Computed values

According to r2SCAN, Rb3KOs2O8 [P-3m1] has a calculated minimum direct band gap of 1.35 eV and a calculated energy gap including spin-orbit interaction of 1.16 eV. According to HSE06, Rb5GaBr6 [C2/m] has a calculated minimum direct band gap of 4.81 eV and a calculated energy gap including spin-orbit interaction of 4.79 eV. According to r2SCAN+rVV10, FrAgO [I4/mmm] has a calculated minimum direct band gap of 1.55 eV, a calculated energy gap including spin-orbit interaction of 1.55 eV and a calculated minimum vertical band gap in the presence of SOC of 1.55 eV. At the HSE06 level, BaCu(SO4)2 [P-1] shows a calculated minimum direct band gap of 4.12 eV. At the r2SCAN level, TlEuW2O8 [C2/c] shows a calculated minimum direct band gap of 0.49 eV and a calculated energy gap including spin-orbit interaction of 0.46 eV. According to HSE06, Ra2CaPuO6 [C2/m] has a calculated minimum direct band gap of 2.71 eV. According to HSE06, Ag2NiPdO4 [P2/m] has a calculated minimum direct band gap of 0.74 eV. At the HSE06 level, LiZnBr3 [P21/m] shows a calculated minimum direct band gap of 4.74 eV, a calculated energy gap including spin-orbit interaction of 4.62 eV and a calculated minimum vertical band gap in the presence of SOC of 4.62 eV. At the HSE06 level, CaBi2O5 [P21/c] shows a calculated minimum direct band gap of 2.16 eV, a calculated energy gap including spin-orbit interaction of 2.17 eV and a calculated minimum vertical band gap in the presence of SOC of 2.17 eV. According to HSE06, NaMnBr2Cl [Cmcm] has a calculated minimum direct band gap of 4.48 eV. At the HSE06 level, Ra3Tc2O8 [R-3m] shows a calculated minimum direct band gap of 2.82 eV. According to HSE06, Sr(N3)Br [P21/m] has a calculated minimum direct band gap of 5.22 eV, a calculated energy gap including spin-orbit interaction of 5.07 eV and a calculated minimum vertical band gap in the presence of SOC of 5.08 eV. According to HSE06, Sr2(OH)2BrCl [P3m1] has a calculated minimum direct band gap of 5.81 eV, a calculated energy gap including spin-orbit interaction of 5.64 eV and a calculated minimum vertical band gap in the presence of SOC of 5.64 eV. According to HSE06, AgRuO3 [R-3c] has a calculated minimum direct band gap of 1.67 eV. According to HSE06, CsOH [P21/m] has a calculated minimum direct band gap of 5.28 eV and a calculated energy gap including spin-orbit interaction of 5.10 eV. According to r2SCAN+rVV10, C28H24N4O14S6 [P-1] has a calculated minimum direct band gap of 2.05 eV. According to GW (G₀W₀@r2SCAN), BaAuF6 [P-1] has a calculated minimum direct band gap of 3.64 eV, a quasiparticle weight at the valence band maximum of 0.74 and a quasiparticle renormalization factor Z at the CBM of 0.75. At the HSE06 level, CsKNpO4 [I4mm] shows a calculated minimum direct band gap of 3.45 eV. According to HSE06, Rb2Co2PdS4 [C2/m] has a calculated minimum direct band gap of 2.06 eV. At the HSE06 level, FrPrSe4 [P4/nbm] (remark: 4f levels left out) shows a calculated minimum direct band gap of 1.88 eV, a calculated energy gap including spin-orbit interaction of 1.37 eV and a calculated minimum vertical band gap in the presence of SOC of 1.85 eV. According to r2SCAN, Ac2ScGaO6 [Fm-3m] has a calculated minimum direct band gap of 4.40 eV and a calculated energy gap including spin-orbit interaction of 4.32 eV. At the GW (G₀W₀@r2SCAN) level, Ca4Al2Si2O11 [C2] shows a calculated minimum direct band gap of 7.82 eV, a quasiparticle weight at the valence band maximum of 0.80 and a quasiparticle renormalization factor Z at the CBM of 0.86. At the HSE06 level, NiTeO2 [P1] shows a calculated minimum direct band gap of 2.72 eV and a calculated energy gap including spin-orbit interaction of 2.42 eV. At the r2SCAN level, AcAsO4 [P21/c] shows a calculated minimum direct band gap of 5.05 eV and a calculated energy gap including spin-orbit interaction of 4.91 eV.